Computed values

gas-phase ion-pair formation e⁻ + AlMe2(dmp) → AlMe(dmp)⁺ + CH3⁻ + e⁻, dmp: 3-dimethylaminopropyl
functional: r²SCAN-D4//ωB97X-D3(BJ)
remark: not checked against measurements
thermochemical reaction threshold ΔE(0 K): 8.28 eV

gas-phase electron-impact dissociative ionization AlO(OH) + e⁻ → O⁺ + Al(OH) + 2e⁻
functional: r²SCAN-D4//ωB97X-D3(BJ)
remark: not checked against measurements
thermochemical reaction threshold ΔE(0 K): 18.22 eV

the gas-phase dissociative electron attachment e⁻ + RhF(OH) → Rh(OH)⁻ + F
functional: PBE0-D3(BJ)//ωB97X-D3(BJ)
remark: not checked against measurements; a ground state's spin is unsure
thermochemical reaction threshold ΔE(0 K): 3.36 eV

Ru⁺ production in the gas phase through e⁻ + RuCl → Ru⁺ + Cl + 2e⁻
functional: B2GP-PLYP-D3(BJ)//ωB97X-D3(BJ)
remark: not checked against measurements; an atom's spin-orbit lowering may be too small
thermochemical reaction threshold ΔE(0 K): 10.82 eV

gas-phase dissociative ionization e⁻ + Ge(OEt)3 → Ge(OEt)2 + OEt⁺ (rearranged) + 2 e⁻
functional: r²SCAN-D4//ωB97X-D3(BJ)
remark: not checked against measurements
thermochemical reaction threshold ΔE(0 K): 7.92 eV

gas-phase dissociative ionization e⁻ + InMe2(NSi2H6) → InMe2⁺ + NSi2H6 + 2 e⁻
functional: CCSD(T)//ωB97X-D3(BJ)
remark: not checked against measurements
thermochemical reaction threshold ΔE(0 K): 9.68 eV

dissociative electron attachment to gas-phase SCl producing S⁻ and Cl
functional: CCSD(T)//ωB97X-D3(BJ)
remark: not checked against measurements
thermochemical reaction threshold ΔE(0 K): 0.77 eV

dissociation of an isolated Cl₂O molecule into ClO and Cl⁻ upon capture of a free electron
functional: ωB97M-V//ωB97X-D3(BJ)
remark: not checked against measurements
thermochemical reaction threshold ΔE(0 K): -2.13 eV

gas-phase dissociative ionization e⁻ + AlH(OMe) → Al(OMe) + H⁺ + 2 e⁻
functional: PBE0-D3(BJ)//ωB97X-D3(BJ)
remark: not checked against measurements
thermochemical reaction threshold ΔE(0 K): 15.11 eV

gas-phase ion-pair formation e⁻ + MoCp(allyl)(CO)2 → Mo(allyl)(CO)2⁺ + Cp⁻ + e⁻
functional: B2GP-PLYP-D3(BJ)//ωB97X-D3(BJ)
remark: not checked against measurements
thermochemical reaction threshold ΔE(0 K): 10.06 eV

gas-phase dissociative electron attachment e⁻ + HfF2(NMe2)2 → HfF(NMe2)2 + F⁻
functional: ωB97M-V//ωB97X-D3(BJ)
remark: not checked against measurements
thermochemical reaction threshold ΔE(0 K): 3.67 eV

the gas-phase ion-pair formation e⁻ + InCl2(NMe2) → InCl2⁻ + NMe2⁺ + e⁻
functional: B2GP-PLYP-D3(BJ)//ωB97X-D3(BJ)
remark: not checked against measurements; a ground state's spin is unsure; the ion is taken intact, though it has a lower isomer
thermochemical reaction threshold ΔE(0 K): 7.87 eV

dissociative ionization of gaseous ZrCl₃(OSiH₃) to ZrCl₃⁺ + SiH₃O + 2e⁻ by electron impact
functional: r²SCAN-D4//ωB97X-D3(BJ)
remark: not checked against measurements
thermochemical reaction threshold ΔE(0 K): 13.31 eV

dissociation of an isolated OsO₃F molecule into OsO₂F and O⁻ upon capture of a free electron
functional: CCSD(T)//ωB97X-D3(BJ)
remark: not checked against measurements; some of this molecule's thresholds have a large triples correction
thermochemical reaction threshold ΔE(0 K): 2.38 eV

gas-phase dissociative electron attachment e⁻ + Ru(Me-amd)2 → Ru(Me-amd) + Me-amd⁻, Me-amd: N,N'-dimethylacetamidinato
functional: ωB97M-V//ωB97X-D3(BJ)
remark: not checked against measurements; a ground state's spin is unsure
thermochemical reaction threshold ΔE(0 K): 2.74 eV

the gas-phase dissociative ionization e⁻ + GaMe(NMe2) → Ga(NMe2)⁺ + CH3 + 2 e⁻
functional: PBE0-D3(BJ)//ωB97X-D3(BJ)
remark: not checked against measurements
thermochemical reaction threshold ΔE(0 K): 8.43 eV

F atom elimination upon electron attachment to isolated SiF₄(NH₃) yielding SiF₃(NH₃)⁻ as fragments held weakly together
functional: PBE0-D3(BJ)//ωB97X-D3(BJ)
remark: not checked against measurements
thermochemical reaction threshold ΔE(0 K): 4.52 eV

gas-phase electron-impact dissociative ionization e + AlFCl → AlF⁺ + Cl + 2e
functional: ωB97M-V//ωB97X-D3(BJ)
remark: not checked against measurements
thermochemical reaction threshold ΔE(0 K): 12.47 eV

gas-phase dissociative electron attachment e⁻ + TeHMe → TeH⁻ + CH3
functional: ωB97M-V//ωB97X-D3(BJ)
remark: not checked against measurements
thermochemical reaction threshold ΔE(0 K): 0.21 eV

electron-attachment-induced NO loss from gas-phase Co(CO)₂(NO) giving Co(CO)₂⁻
functional: r²SCAN-D4//ωB97X-D3(BJ)
remark: not checked against measurements; a ground state's spin is unsure
thermochemical reaction threshold ΔE(0 K): 1.40 eV

the gas-phase dissociative electron attachment e⁻ + GaO(OH) → GaO + OH⁻
functional: B2GP-PLYP-D3(BJ)//ωB97X-D3(BJ)
remark: not checked against measurements
thermochemical reaction threshold ΔE(0 K): 2.24 eV

gas-phase dissociative electron attachment e⁻ + SeH(OMe) → Se(OMe)⁻ + H
functional: B2GP-PLYP-D3(BJ)//ωB97X-D3(BJ)
remark: not checked against measurements
thermochemical reaction threshold ΔE(0 K): 1.08 eV

gas-phase dissociative ionization e⁻ + Ta(NtBu)(NEtMe)3 → Ta(NEtMe)3⁺ + NtBu + 2 e⁻
functional: B2GP-PLYP-D3(BJ)//ωB97X-D3(BJ)
remark: not checked against measurements
thermochemical reaction threshold ΔE(0 K): 11.20 eV

reaction Ru(OH)(g) + e⁻ → Ru⁻(g) + OH(g)
functional: r²SCAN-D4//ωB97X-D3(BJ)
remark: not checked against measurements; an atom's spin-orbit lowering may be too small
thermochemical reaction threshold ΔE(0 K): 2.51 eV